First-principles data

Within r²SCAN+rVV10, a shorted capacitor of polar (Pca21) Hf0.5Zr0.5O2 (111) between Rh(111) electrodes (6 cation planes thick, ordered alloy, fcc Rh strained to fit the film, abrupt single-domain model, polarization counted from cubic fluorite, with 1/2 O removed and 1/2 F added for each outermost cation at its top interface, polarized toward the top interface, at the interface that the polarization points toward) (remark: not checked against measurements) is found to have an areal number density of film Zr to electrode Rh contacts of 15.5 per nm², a length of the shortest contact between zirconium in the film and rhodium in the electrode of 2.83 angstrom and an interatomic distance averaged over Zr(film)···Rh(electrode) contacts of 3.19 angstrom.